HSE06 fit to orders run on CsLaFe12O20 in F23, transition: Néel finished: θCW (HSE06, fit to magnetic configurations) = -1470 K
HSE06 fit to orders run on CrWO4 in I41md, transition: Curie finished: θCW (HSE06, fit to magnetic configurations) = 100 K
HSE06 fit to orders run on murdochite-type PbCu6O8, transition: Néel finished: θCW (HSE06, fit to magnetic configurations) = -171 K
HSE06 fit to orders run on Sr2IrO5 in Pnma, transition: Néel (remark: from a doubtful fit) finished: θCW (HSE06, fit to magnetic configurations) = -131 K
HSE06 fit to orders run on Fe6In7GaO21 in P21/m, transition: Néel finished: θCW (HSE06, fit to magnetic configurations) = -835 K
HSE06 fit to orders run on HgMnS2 in R3m, transition: Néel finished: θCW (HSE06, fit to magnetic configurations) = -345 K
HSE06 fit to orders run on Co2MnO3 in Imm2, transition: either finished: θCW (HSE06, fit to magnetic configurations) = -886 K
HSE06 fit to orders run on MoSbO4 in I41md, transition: Néel finished: θCW (HSE06, fit to magnetic configurations) = -329 K
HSE06 fit to orders run on Zn4FeScO7 in P63/mmc, transition: Néel finished: θCW (HSE06, fit to magnetic configurations) = -1241 K
HSE06 fit to orders run on V3O5 (trivanadium pentoxide) in P21/c, transition: Curie finished: θCW (HSE06, fit to magnetic configurations) = 74 K [experiment: V3O5 (C2/c): Curie-Weiss temperature -97 K (fit above the metal-insulator transition)]
HSE06 fit to orders run on Na2FeAlMo2O10 in P-6m2, transition: Néel finished: θCW (HSE06, fit to magnetic configurations) = -1237 K
HSE06 fit to orders run on Fe2TiO5 (ferric titanate) in Pm, transition: either finished: θCW (HSE06, fit to magnetic configurations) = -1183 K
HSE06 fit to orders run on NaFeGa4O8 in Pm, transition: Néel finished: θCW (HSE06, fit to magnetic configurations) = -600 K
HSE06 fit to orders run on NaCuNi3O8 in R-3m, transition: Néel finished: θCW (HSE06, fit to magnetic configurations) = -112 K
HSE06 fit to orders run on Cr5O12 in R-3, transition: Néel finished: θCW (HSE06, fit to magnetic configurations) = -63 K
HSE06 fit to orders run on TiV2O4 in Fd-3m, transition: Néel finished: θCW (HSE06, fit to magnetic configurations) = -1301 K
HSE06 fit to orders run on Mo2O5 in C2/m, transition: Néel finished: θCW (HSE06, fit to magnetic configurations) = -274 K
HSE06 fit to orders run on Zn7Fe2O10 in R3m, transition: Néel finished: θCW (HSE06, fit to magnetic configurations) = -705 K
HSE06 fit to orders run on BiTiOsO6 in P21, transition: Néel finished: θCW (HSE06, fit to magnetic configurations) = -293 K
HSE06 fit to orders run on LiMnP in R-3m, transition: Néel finished: θCW (HSE06, fit to magnetic configurations) = -2092 K
HSE06 fit to orders run on Li6Mn4TeF12 in I-43m, transition: Néel finished: θCW (HSE06, fit to magnetic configurations) = -43 K
HSE06 fit to orders run on Mg4VO5 in R-3m, transition: Néel finished: θCW (HSE06, fit to magnetic configurations) = -1860 K
HSE06 fit to orders run on Fe3O4 (iron(II,III) oxide) in C2/m, transition: either finished: θCW (HSE06, fit to magnetic configurations) = -808 K
HSE06 fit to orders run on K2La4Al3Nb2WO18 in P-3, transition: Néel finished: θCW (HSE06, fit to magnetic configurations) = -990 K
HSE06 fit to orders run on FeGaO3 in C2/m, transition: Curie finished: θCW (HSE06, fit to magnetic configurations) = -1057 K
HSE06 fit to orders run on MnIn2GaO6 in P-6m2, transition: Néel finished: θCW (HSE06, fit to magnetic configurations) = -556 K
HSE06 fit to orders run on Mg5VO6 in R-3m, transition: Néel finished: θCW (HSE06, fit to magnetic configurations) = -1804 K
HSE06 fit to orders run on BaCu2O3 in I41/amd, transition: Néel finished: θCW (HSE06, fit to magnetic configurations) = -65 K
HSE06 fit to orders run on FeVF5 in P42/mnm, transition: Néel finished: θCW (HSE06, fit to magnetic configurations) = -48 K
HSE06 fit to orders run on Ni2P2O7 (nickel pyrophosphate) in Fdd2, transition: Néel finished: θCW (HSE06, fit to magnetic configurations) = 5 K
HSE06 fit to orders run on Li3Mg2Ni2RuO8 in Cmm2, transition: Néel finished: θCW (HSE06, fit to magnetic configurations) = -206 K
HSE06 fit to orders run on Mg2Zn2NiO5 in R-3m, transition: either finished: θCW (HSE06, fit to magnetic configurations) = 27 K